Q: What does LDA give for AlNaRbCsH6 [F-43m] (+1% biaxial strain in the (001) plane)?
A: The calculated smallest direct gap is 2.508 eV.

Q: What does HSE06 give for TiCdSeO6 [P312]?
A: The calculated smallest direct gap is 3.825 eV.

Task: estimate the HSE06 result for NiSrTeO6 [P312] (+1.2% biaxial strain in the (0001) plane).
Answer: calculated smallest direct gap 3.186 eV

Task: estimate the HSE06 result for AgTaO3 (silver tantalate) [C2/m] (+1.6% biaxial strain in the (010) plane, other dimensions held).
Answer: calculated smallest direct gap 3.213 eV